amorphous In-Ga oxide (In:Ga = 1:2), O atom (bonded to 2 In and 1 Ga; 2.80 Å from the defect) at interstitial H (charge -1; as H on metal; nearest metals Ga at 1.5 Å, Ga at 2.8 Å, Ga at 3.0 Å, Ga at 3.3 Å and In at 3.4 Å)
functional: DFT (r2SCAN)
remark: such values missed their lab check; a learned potential made the glass; usually not the lowest form at this charge
¹⁷O quadrupole coupling C_Q (eQV_zz/h): 5.47 MHz
EFG asymmetry parameter η: 0.29

wurtzite AlN with Mg on 16.7% of the cation sites and Hf on 16.7% of the cation sites, (0001) film at -3% biaxial strain, one quasi-random Al32Mg8Hf8N48 cell, lowest unconstrained path found for polarization reversal in 48 formula units
functional: HSE06 on r2SCAN+rVV10 geometries
calculated E_gap (at the transition state): 3.32 eV

Re (P6_3/mmc), bismuth on a rhenium site at an I2-type (0001) stacking fault
functional: RPBE on r2SCAN geometries
remark: not checked against measurements; the reference site may not be converged
segregation energy at the site closest to the fault plane (negative = bound): -0.187 eV

surface reaction CNH2_ads → NH2_ads + C_ads at the Si/Ti-terminated (0001) surface of Ti5Si3
functional: optB88-vdW//rev-vdW-DF2
remark: the same calculation in rev-vdW-DF2 missed its lab check; the program warned about an electronic state; a lower path, on which other bonds change too, may exist
activation barrier relative to the adsorbed reactant: 1.16 eV

lone Zr adatom at a step of Ir(100) whose edge runs along a close-packed row
functional: transition-state theory on PBEsol with r2SCAN+rVV10's prefactor
remark: the same calculation in r2SCAN+rVV10 missed its lab check on barriers; the prefactor is assumed, and may be tenfold off
rate constant k(25 °C) per path for descent of the step by the exchange mechanism: 1.8e-15 s⁻¹
rate constant k(100 °C) per path for descent of the step by the exchange mechanism: 5.2e-10 s⁻¹
rate constant k(250 °C) per path for descent of the step by the exchange mechanism: 0.00086 s⁻¹
rate constant k(400 °C) per path for descent of the step by the exchange mechanism: 2.4 s⁻¹

non-crystalline In–Ga–Zn oxide with [In]:[Ga]:[Zn] = 3:1:1, O atom (neighbours Ga at 1.88 Å (which has 4 O), Ga at 2.09 Å (5 O), In at 2.15 Å (5 O)), defect-free, melt-quenched sample 6, broadened by 1 eV, energy scale aligned to the experimental peak of ZnO
functional: r2SCAN with a full core hole
remark: not checked against measurements; a learned potential made the glass
oxygen K-edge photoabsorption cross section at peak 1 of 3: 1.14 Mb
peak absorption cross section at the oxygen K edge (2nd peak out of 3): 0.86 Mb
absolute height of the 3rd of 3 oxygen K-edge absorption peaks: 0.43 Mb

pristine (-111) facet of m-ZrO2, C atom (bonded to N and 3 C; one of 2 alike) of intact adsorbed SiH2(NHtBu)2, adsorbed at an areal density of 0.75/nm²
functional: HSE06 ΔSCF on r2SCAN+rVV10 geometries
remark: its lab check passed, but had no case like this
C 1s core ionization energy (relative to the vacuum level of the surface with no adsorbate, calibrated using one experimental peak): 291.13 eV

amorphous gallium zinc oxide (Ga:Zn = 1:2 in atomic ratio) with interstitial hydrogen, sample #6, 156 atoms
functional: HSE06 + transition-state theory with r2SCAN prefactors
remark: a learned potential made the glass; the activation energy is too high, to judge by measurements
log10(D [cm²/s]) (q = +1, T = 100 °C): -15.2
log10(D [cm²/s]) (q = +1, T = 200 °C): -12.3
log10(D [cm²/s]) (q = +1, T = 300 °C): -10.4
log10(D [cm²/s]) (q = +1, T = 400 °C): -9.1

amorphous Ga-Zn oxide (Ga:Zn = 1:5), Zn atom (bonded to 4 O at 1.89 to 2.01 Å), defect-free, quenched sample 3
functional: LAK on r2SCAN geometries
remark: such values missed their lab check; a learned potential made the glass
⁶⁷Zn NMR quadrupolar coupling parameter C_Q: -20.0 MHz

B1-phase Al0.67Sc0.33N with Zn occupying 8.33% and Ti occupying 8.33% of cation sites, unstressed, disorder represented by a single Al24Sc16Ti4Zn4N48 quasirandom cell
functional: HSE06 on r2SCAN+rVV10 geometries
remark: this method missed its lab check
calculated E_gap (counting any defect levels): 1.14 eV

amorphous In2O3, O atom (bonded to 3 In; 2.70 Å from the defect) at an O vacancy holding one H (charge +1; as H on metal; the missing O was bonded to 4 In; nearest metals In at 2.2 Å, In at 2.3 Å, In at 2.3 Å, In at 2.6 Å and In at 3.9 Å)
functional: LAK on r2SCAN geometries
remark: such values missed their lab check; a learned potential made the glass
¹⁷O quadrupole coupling C_Q (eQV_zz/h): 3.36 MHz

(110)-oriented silicon with hydrogen surface termination outside the reaction site, band of the bend of GeH bonded to Ge and two Si (2 modes per cell) at the reacting site after the step BH3(g) → BH2* + H* (at two bonded surface atoms (bare Ge and bare Ge)), lateral cell size 1.3 nm²
functional: r2SCAN+rVV10
remark: the product may have lower forms
intensity-weighted band center in the harmonic approximation: 576 1/cm
harmonic wavenumber with deuterium substituted for hydrogen: 412 1/cm

cyclo[CH2CH2CH2CH2CH2CH2CH2CH2](ads) on Pt(111)
functional: rev-vdW-DF2
maximum C-C bond length within the adsorbate: 1.54 Å

non-crystalline In–Ga–Zn oxide with [In]:[Ga]:[Zn] = 3:2:1, O atom (bonded to 1 In, 1 Ga and 1 Zn; 2.65 Å from the defect) at interstitial H (charge -1; as H on metal; nearest metals In at 1.8 Å, Ga at 2.5 Å, Zn at 2.7 Å, In at 3.0 Å and Ga at 3.1 Å)
functional: DFT (r2SCAN)
remark: such values missed their lab check; a learned potential made the glass; usually not the lowest form at this charge
¹⁷O quadrupole coupling C_Q (eQV_zz/h): 5.32 MHz
EFG asymmetry parameter η: 0.09

isolated Ni atom dissolved in a-SiO2 (OH:Si = 1:6), in charge state +1, EF = (E_VBM + E_CBM)/2, averaged over the most favourable site per cell
functional: r2SCAN+rVV10 on r2SCAN geometries
remark: not checked against measurements; the glass is a bond-switching model
insertion energy relative to bulk Ni: 1.96 eV
incorporation energy relative to an isolated Ni atom: -2.89 eV

reaction Al(N(CH3)2)2(iPr-amd)* → Al(N(CH3)2)2* + iPr-amd* on Al-terminated Ni2Al3(10-11), iPr-amd: N,N'-diisopropylacetamidinate
functional: harmonic transition-state theory on rev-vdW-DF2
remark: this method missed its lab check on barriers
log10(kf/s⁻¹) at 200 °C: -0.4
log10(kf/s⁻¹) at 300 °C: 1.9
log10(kf/s⁻¹) at 400 °C: 3.5
log10 of the reverse rate constant in s⁻¹ at 300 °C, per site at unit coverages: -5.8
base-10 logarithm of the reactive sticking coefficient at 300 °C: -0.1

W(110) with no preadsorbed species, band of the C-O stretch of CO bonded to Mo (the highest in wavenumber of 3 such; one mode per cell) at the reacting site after the step Mo(CO)6 → Mo(CO)5* + CO*, lateral cell size 1.1 nm²
functional: r2SCAN+rVV10
remark: such values missed their lab check in r2SCAN+rVV10; the product may have lower forms
band position (harmonic approximation): 2102 1/cm

reaction Al(N(CH3)2)(Me-amd)* → Al(Me-amd)* + N(CH3)2* on Al/Cu-terminated θ-CuAl2(101), Me-amd: N,N'-dimethylacetamidinate
functional: harmonic transition-state theory on rev-vdW-DF2
remark: this method missed its lab check on barriers
log10(kf/s⁻¹) at 200 °C: 5.3
log10(kf/s⁻¹) at 300 °C: 6.7
log10(kf/s⁻¹) at 400 °C: 7.8
log10 of the reverse rate constant in s⁻¹ at 300 °C, per site at unit coverages: 9.5

atomic Cl adsorbate on the Si termination of NiSi2(111) after preadsorption of CH3 to a surface density of 3.5 per nm², simulation cell of 1.15 nm² in the surface plane
functional: optB88-vdW//rev-vdW-DF2
remark: the same calculation in rev-vdW-DF2 missed its lab check on clean surfaces
E_ads (negative if bound): -3.56 eV
adsorption energy penalty vs. the clean surface (positive = weaker binding): 0.01 eV

a-InGaZnO4, reaction Ga-O + CH3OH → Ga-OCH3 + H-O of one molecule with one Ga-O bond, at one 1.85 Å bond picked as typical, with the attacked Ga bonded to 4 O, and the leaving O to 1 Ga, 1 Zn and 1 In at angles of 112° and 119° to the bond
functional: r2SCAN+rVV10
remark: this method missed its lab check on reaction energies; a learned potential made the glass; other bonds change too; the search is unsure in glasses with a metal; the molecule falls apart with no barrier; the attacked bond doesn't fully break
energy of the product minus that of the free molecule plus the empty glass: 1.88 eV

alpha-quartz SiO2, Zr on the Si site neighboring a F interstitial, most favourable atomic arrangement for each defect charge
functional: hybrid DFT (HSE06)
remark: not checked against measurements
ΔE_form at ε_vol = -1.5% (hydrostatic), q = -1, EF at VBM: 151 meV
ΔE_form (-2% biaxial strain, (001) plane, q = -1, EF at VBM): 475 meV
formation enthalpy change of the defect in charge state -1 with uniaxial loading along [100] to -1% strain, preferred orientation, Fermi energy at the valence-band edge: 71 meV

S-doped GaP (F-43m, 6.25% of P sites substituted, 1.5×10²¹ cm⁻³), neutral dopants in a periodic supercell, undoped r2SCAN lattice parameters, without SOC
functional: LAK on r2SCAN geometries
remark: the same calculation in HSE06 missed its lab check
calculated doping-induced band gap change between the host-like band edges: 0.037 eV

WC (P-6m2), Au interstitial
functional: optB86b-vdW on r2SCAN geometries
remark: not checked against measurements; it pushes an atom of C off its site
heat of solution of Au from bulk gold: 13.25 eV

rhombohedral AlLaO3, Cl interstitial
functional: r2SCAN with HSE06 band edges
remark: a lower state may be missing; not converged with the cell's size; r2SCAN misplaces the host's 4f levels; the host's gap may be too narrow; the carriers probably lie mostly on the host's atoms; the guest may have taken a host atom's site
(+1/-1) CTL above the VBM: 3.07 eV
(+1/-1) CTL below the CBM: 2.25 eV